Simulation summary

At the DFT-PBEsol level, YSc4InN6 (C2/m) (+1.6% biaxial strain in the (001) plane) (remark: doubtful) shows a conduction-band effective mass of 0.32 mₑ.
According to DFT-PBEsol, Sn2CGe (P63mc) has an a of 3.898 Å, a c-axis lattice parameter of 13.25 Å, a mass density of 6.136 g cm⁻³, an average nearest-neighbor distance ⟨dNN⟩ of 2.315 Å, a minimum first-shell distance around C of 2.196 Å and a distance from C to its farthest first-shell neighbor of 2.331 Å.
According to DFT-PBE, 2H-SiC (P63mc) (-1% biaxial strain in the (0001) plane) has a static dielectric constant κ of 10.5. As measured, unstrained SiC (4H, P63mc) has a static permittivity of 9.7 (300 K).
At the GFN1-xTB (tight binding) level, Hf1 S8 W3 (P-6m2, #187) shows a V/N of 18.1 Å³ per atom.
At the WC level, K1 Rb1 S3 (Cmc2_1, #36) (uniaxially strained by +1.5% along [001]) shows a calculated direct band gap of 1.340 eV.
At the DFT-r2SCAN level, Os4CdB4Pb (Cmmm) (remark: doubtful: it includes the strain energy of another functional's geometry) shows an E_f of 0.29 eV/atom.
At the PBE+D3 level, Bi5 Ga1 In5 Sb1 (Pmm2, #25) shows a calculated bandgap energy of 0.00 eV.
According to r2SCAN+SOC, S1 Se3 W2 (P3m1, #156) (+1.5% equibiaxial strain in (0001)) has a calculated bandgap energy of 0.76 eV.